Simulation summary

r2SCAN gives the rhombohedral Sr<sub>3</sub>LuGaO<sub>6</sub> (12-32) surface (R-3c) a surface energy of 1.24 J/m².
r2SCAN+rVV10 predicts that the monoclinic AgBi<sub>2</sub>Te<sub>4</sub> (0 0 1) surface (C2/m) has a surface energy of 0.25 J/m².
r2SCAN predicts that the orthorhombic Sc<sub>4</sub>HfSiO<sub>4</sub>(AsO<sub>4</sub>)<sub>4</sub> (0 1 3) surface (Imma) has a surface energy of 1.04 J/m².
r2SCAN predicts that the orthorhombic Be<sub>3</sub>MoN<sub>4</sub> (1 1 0) surface (Pmn2<sub>1</sub>) has a surface energy of 1.06 J/m².
r2SCAN predicts that the (210) surface of A15 Nb3Ge (Pm-3n) has a surface energy of 2.11 J/m².
r2SCAN predicts that the (11-20) surface of Ca2Pd3Ag14 (R-3m) has a surface energy of 0.97 J/m².
r2SCAN gives the orthorhombic Cu<sub>5</sub>Au<sub>4</sub>Si (1 0 0) surface (Cmmm) a surface energy of 1.21 J/m².
r2SCAN+rVV10 gives the rhombohedral GdCd<sub>7</sub>Zn<sub>8</sub>GeTe<sub>7</sub>Se<sub>8</sub> (01-15) surface (R3m) a surface energy of 0.54 J/m².
r2SCAN predicts that the (321) surface of Ti5Ru8Ge3 (Pm-3m) (remark: may be polar) has a surface energy of 2.79 J/m².
r2SCAN+rVV10 gives the (111) surface of SnTe5 (P2/m) a surface energy of 0.36 J/m².
r2SCAN gives the Heusler Ru<sub>2</sub>TiAl (1 1 0) surface (Fm-3m) a surface energy of 2.45 J/m².
r2SCAN predicts that the triclinic W<sub>24</sub>N<sub>47</sub>Br (1 1 1) surface (P1) (remark: perhaps lowered by a distortion) has a surface energy of 1.45 J/m².
r2SCAN predicts that the (0001) surface of Al2Cr4O9 (P-3c1) has a surface energy of 1.89 J/m².
r2SCAN predicts that the (110) surface of ZnBe3Te4 (P-43m) has a surface energy of 0.39 J/m².
r2SCAN gives the tetragonal VFe<sub>2</sub>Co<sub>3</sub>Pd<sub>6</sub> (0 0 1) surface (P4/mmm) a surface energy of 1.68 J/m².
r2SCAN predicts that the (221) surface of Ta2C (Pbcn) has a surface energy of 3.44 J/m².